Simulation summary

[DFT-PBEsol] m-hafnia, interstitial Ca atom, at the lowest point of the migration energy curve (remark: a rival form or path lies close; not checked against measurements): min eig(P_ij), elastic dipole tensor, q = +2, E_F − E_VBM = 0 (positive for expansion) = 7.8 eV, intermediate principal component of the defect elastic dipole in charge state +2, Fermi energy at the valence-band maximum, positive for a defect that expands the host = 19.3 eV, largest principal value of the elastic dipole tensor in charge state +2 with the Fermi level at the VBM (positive for lattice expansion) = 23.2 eV
[DD-r²SCAN] wurtzite aluminum nitride, Cd incorporated on the Al sublattice, lowest-energy structure taken separately for each charge (remark: not checked against measurements): min eig(P_ij), elastic dipole tensor, q = +1, E_F − E_VBM = 0 (positive for expansion) = 8.7 eV, intermediate principal component of the defect elastic dipole in charge state +1, Fermi energy at the valence-band maximum, positive for a defect that expands the host = 15.0 eV, largest principal value of the elastic dipole tensor in charge state +1 with the Fermi level at the VBM (positive for lattice expansion) = 18.2 eV
[DFT-HSE06] α-Al2O3 (R-3c), C on Al's site, in its lowest form at each charge (remark: not checked against measurements): min eig(P_ij), elastic dipole tensor, q = +1, E_F − E_VBM = 0 (positive for expansion) = -2.9 eV, intermediate principal component of the defect elastic dipole in charge state +1, Fermi energy at the valence-band maximum, positive for a defect that expands the host = -2.9 eV, largest principal value of the elastic dipole tensor in charge state +1 with the Fermi level at the VBM (positive for lattice expansion) = 15.6 eV
[DFT-HSE06] β-Ga2O3 (C2/m), interstitial Cu, in the lowest form on its migration path (remark: a rival form or path lies close; the supercell may bias an open shell's anisotropy; not checked against measurements): min eig(P_ij), elastic dipole tensor, q = +2, E_F − E_VBM = 0 (positive for expansion) = 6.2 eV, intermediate principal component of the defect elastic dipole in charge state +2, Fermi energy at the valence-band maximum, positive for a defect that expands the host = 14.4 eV, largest principal value of the elastic dipole tensor in charge state +2 with the Fermi level at the VBM (positive for lattice expansion) = 22.8 eV
[DFT-HSE06] 4H-SiC (P63mc), F on C's site next to a vacancy of Si, in its lowest form at each charge (remark: not checked against measurements): min eig(P_ij), elastic dipole tensor, q = +1, E_F − E_VBM = 0 (positive for expansion) = 2.1 eV, intermediate principal component of the defect elastic dipole in charge state +1, Fermi energy at the valence-band maximum, positive for a defect that expands the host = 3.0 eV, largest principal value of the elastic dipole tensor in charge state +1 with the Fermi level at the VBM (positive for lattice expansion) = 8.4 eV
[HSEsol] periclase (magnesia), vacancy on the Mg sublattice next to Li incorporated on the Mg sublattice, lowest-energy structure taken separately for each charge (remark: the supercell may bias an open shell's anisotropy; not checked against measurements): P_min (q = 0), lowest principal value of the elastic dipole tensor P_ij (P > 0 for expansion) = -2.0 eV, middle principal value of the elastic dipole tensor P_ij at q = 0 (positive = expands the crystal) = 6.2 eV, maximum eigenvalue of the elastic dipole tensor P_ij for q = 0 (positive = expansive) = 8.6 eV
[DFT-HSE06] monoclinic IGZO (InGaZnO₄) (P2/m, no. 10), Sn incorporated on the Ga sublattice next to Li incorporated on the Zn sublattice, cations ordered, energetically most favourable configuration at each charge (remark: the supercell may bias an open shell's anisotropy; not checked against measurements): min eig(P_ij), elastic dipole tensor, q = +1, E_F − E_VBM = 0 (positive for expansion) = 7.4 eV, intermediate principal component of the defect elastic dipole in charge state +1, Fermi energy at the valence-band maximum, positive for a defect that expands the host = 7.9 eV, largest principal value of the elastic dipole tensor in charge state +1 with the Fermi level at the VBM (positive for lattice expansion) = 10.6 eV
[DFT-r2SCAN] anatase titania (I4₁/amd, no. 141), N incorporated on the O sublattice next to Al incorporated on the Ti sublattice, lowest-energy structure taken separately for each charge (remark: the supercell may bias an open shell's anisotropy; not checked against measurements): min eig(P_ij), elastic dipole tensor, q = +1, E_F − E_VBM = 0 (positive for expansion) = 2.3 eV, intermediate principal component of the defect elastic dipole in charge state +1, Fermi energy at the valence-band maximum, positive for a defect that expands the host = 12.1 eV, largest principal value of the elastic dipole tensor in charge state +1 with the Fermi level at the VBM (positive for lattice expansion) = 13.5 eV
[DD-r²SCAN] monoclinic zirconium dioxide, interstitial H atom next to an interstitial F atom, lowest-energy structure taken separately for each charge (remark: the pair may not be bound; not checked against measurements): min eig(P_ij), elastic dipole tensor, q = -2, E_F − E_VBM = 0 (positive for expansion) = 2.6 eV, intermediate principal component of the defect elastic dipole in charge state -2, Fermi energy at the valence-band maximum, positive for a defect that expands the host = 6.9 eV, largest principal value of the elastic dipole tensor in charge state -2 with the Fermi level at the VBM (positive for lattice expansion) = 10.3 eV
[DFT-HSE06] c-silicon, Cd on a lattice site, lowest-energy structure taken separately for each charge (remark: the spin is unsure): P_min (q = 0), lowest principal value of the elastic dipole tensor P_ij (P > 0 for expansion) = 3.9 eV, middle principal value of the elastic dipole tensor P_ij at q = 0 (positive = expands the crystal) = 3.9 eV, maximum eigenvalue of the elastic dipole tensor P_ij for q = 0 (positive = expansive) = 11.7 eV
[DFT-r2SCAN] α-quartz silicon dioxide (P3₂21, no. 154), interstitial Ga atom, at the lowest point of the migration energy curve (remark: not checked against measurements): min eig(P_ij), elastic dipole tensor, q = +1, E_F − E_VBM = 0 (positive for expansion) = 3.5 eV, intermediate principal component of the defect elastic dipole in charge state +1, Fermi energy at the valence-band maximum, positive for a defect that expands the host = 6.4 eV, largest principal value of the elastic dipole tensor in charge state +1 with the Fermi level at the VBM (positive for lattice expansion) = 11.1 eV
[DFT-PBEsol] alpha-gallium(III) nitride, vacancy on the N sublattice next to S incorporated on the N sublattice, at the lowest point of the migration energy curve (remark: the pair may not be bound; a rival form or path lies close; not checked against measurements): min eig(P_ij), elastic dipole tensor, q = +2, E_F − E_VBM = 0 (positive for expansion) = 11.5 eV, intermediate principal component of the defect elastic dipole in charge state +2, Fermi energy at the valence-band maximum, positive for a defect that expands the host = 14.3 eV, largest principal value of the elastic dipole tensor in charge state +2 with the Fermi level at the VBM (positive for lattice expansion) = 17.3 eV
[DFT-HSE06] rutile germania, Hf incorporated on the Ge sublattice, lowest-energy structure taken separately for each charge (remark: not checked against measurements): P_min (q = 0), lowest principal value of the elastic dipole tensor P_ij (P > 0 for expansion) = 10.8 eV, middle principal value of the elastic dipole tensor P_ij at q = 0 (positive = expands the crystal) = 18.2 eV, maximum eigenvalue of the elastic dipole tensor P_ij for q = 0 (positive = expansive) = 22.1 eV
[DD-r²SCAN] A-lanthana, vacancy on the La sublattice next to N incorporated on the O sublattice, lowest-energy structure taken separately for each charge (remark: the supercell may bias an open shell's anisotropy; not checked against measurements): min eig(P_ij), elastic dipole tensor, q = +1, E_F − E_VBM = 0 (positive for expansion) = -3.7 eV, intermediate principal component of the defect elastic dipole in charge state +1, Fermi energy at the valence-band maximum, positive for a defect that expands the host = -1.3 eV, largest principal value of the elastic dipole tensor in charge state +1 with the Fermi level at the VBM (positive for lattice expansion) = 5.0 eV
[DFT-r2SCAN] c-indium(III) oxide, vacancy on the O sublattice next to Si incorporated on the In sublattice, lowest-energy structure taken separately for each charge (remark: not checked against measurements): min eig(P_ij), elastic dipole tensor, q = +3, E_F − E_VBM = 0 (positive for expansion) = -10.9 eV, intermediate principal component of the defect elastic dipole in charge state +3, Fermi energy at the valence-band maximum, positive for a defect that expands the host = -2.2 eV, largest principal value of the elastic dipole tensor in charge state +3 with the Fermi level at the VBM (positive for lattice expansion) = 2.7 eV
[DFT-r2SCAN] α-titanium, Ru-vacancy complex, at the lowest point of the migration energy curve (remark: a rival form or path lies close; the same calculation in PBEsol missed its lab check): minimum principal component of the elastic dipole tensor (positive = expansive) = -17.3 eV, second-largest principal component of the elastic dipole tensor (positive if the defect expands the lattice) = -12.9 eV, largest principal value of the elastic dipole tensor (positive for lattice expansion) = 1.5 eV
[DFT-PBEsol] cubic diamond (carbon), interstitial W atom, at the lowest point of the migration energy curve (remark: a rival form or path lies close; the same calculation in r2SCAN missed its lab check): P_min (q = 0), lowest principal value of the elastic dipole tensor P_ij (P > 0 for expansion) = 41.4 eV, middle principal value of the elastic dipole tensor P_ij at q = 0 (positive = expands the crystal) = 56.2 eV, maximum eigenvalue of the elastic dipole tensor P_ij for q = 0 (positive = expansive) = 100.0 eV
[DD-r²SCAN] β-Si3N4 (P63/m), Bi on Si's site, in its lowest form at each charge (remark: the supercell may bias an open shell's anisotropy; not checked against measurements): min eig(P_ij), elastic dipole tensor, q = -2, E_F − E_VBM = 0 (positive for expansion) = 9.8 eV, intermediate principal component of the defect elastic dipole in charge state -2, Fermi energy at the valence-band maximum, positive for a defect that expands the host = 12.0 eV, largest principal value of the elastic dipole tensor in charge state -2 with the Fermi level at the VBM (positive for lattice expansion) = 35.5 eV
[RPBE] C54-titanium disilicide, Sn incorporated on the Ti sublattice (remark: not checked against measurements): minimum principal component of the elastic dipole tensor (positive = expansive) = 5.8 eV, second-largest principal component of the elastic dipole tensor (positive if the defect expands the lattice) = 10.1 eV, largest principal value of the elastic dipole tensor (positive for lattice expansion) = 15.0 eV
[DFT-HSE06] monoclinic HZO (HfZrO₄) (Pc, no. 7), vacancy on the O sublattice next to Al incorporated on the Hf sublattice, alloy with ordered site occupancies, energetically preferred defect structure taken separately for each charge (remark: the supercell may bias an open shell's anisotropy; not checked against measurements): P_min (q = 0), lowest principal value of the elastic dipole tensor P_ij (P > 0 for expansion) = -16.3 eV, middle principal value of the elastic dipole tensor P_ij at q = 0 (positive = expands the crystal) = -10.6 eV, maximum eigenvalue of the elastic dipole tensor P_ij for q = 0 (positive = expansive) = -1.8 eV